Computed values

According to HSE06//r2SCAN+rVV10, Br/Si(100), coverage 10.2 Br nm⁻², adsorbed on the clean p(2×2) buckled-dimer reconstruction (1.18 nm² cell) (remark: a rebuilt layer, which a real surface needn't reach; r2SCAN+rVV10 missed its lab check on level shifts) has a shift of the vacuum level from the unmodified surface (against the potential deep in the slab) of 0.62 eV.

According to r2SCAN+rVV10, AlN(10-10), with one NH2 on each top Al and one H on each top N, after replacing 1.1 NH2 per nm² by F (0.93 nm² cell) has a shift of the vacuum level from the unmodified surface (against the potential deep in the slab) of 0.27 eV.

According to RPBE//r2SCAN+rVV10, hydroxylated bixbyite In2O3(111) (3.4 bridging OH nm⁻²) after exchange of 0.6 OH nm⁻² for Br (1.78 nm² cell) has a shift of the vacuum level from the unmodified surface (against the potential deep in the slab) of 0.36 eV.

At the r2SCAN+rVV10 level, a reorganized form of the bare monoclinic HfO2 (001) facet after removal of 5.7 O/nm² and addition of 2 F in place of each (1.05 nm² cell) shows a shift of the vacuum level from the unmodified surface (against the potential deep in the slab) of 0.69 eV.